DFT results

CdZnO2 [R3m], +0.5% biaxial strain in the (11-20) plane; r²SCAN+rVV10; computed energy gap: 0.3 eV
tetragonal Pb3SnTi2O9 [P4/mmm]; MACE-MPA-0+D3(BJ) (machine-learned potential); wavenumber of the lowest-lying optical phonon at the Brillouin zone centre (negative if imaginary): -159.4 cm⁻¹
tetragonal ordered Hf0.25Zr0.75O2 [I-42m]; PBE; formation enthalpy: -3.4 eV/atom
tetragonal SrPbTi2O6 [I-42m], (001)-plane biaxial strain: +1.5%; PET-OMAD-S (machine-learned potential) (remark: doubtful); mean atomic volume: 12 Å³/atom
tetragonal K2TaNbO6 [P4/mmm]; PET-OMat-S (machine-learned potential); wavenumber of the lowest-lying optical phonon at the Brillouin zone centre (negative if imaginary): -176.1 cm⁻¹
orthorhombic HfTa2Nb2N5 [Amm2]; PBEsol; computed energy gap: 0.0 eV
Zn5Se2Te3 [R3m]; PBEsol; CBM effective mass: 0.07 m_e
rhombohedral Bi2AlFeO6 [R3]; WC (remark: not the ground state); mean atomic volume: 12 Å³/atom